{"compound": "InGaZnO4 (amorphous, quench rate = 3 K/ps)", "system": "O atom (bonded to 2 In and 1 Zn; 2.15 Å from the defect) at interstitial H (charge +1; as a hydroxyl; nearest metals Zn at 2.4 Å, Zn at 2.5 Å, In at 2.6 Å, In at 2.8 Å and Ga at 3.3 Å)", "method": "HSE06 on r²SCAN geometries", "remark": "such values missed their lab check; a learned potential made the glass", "¹⁷O C_Q [MHz]": 6.24}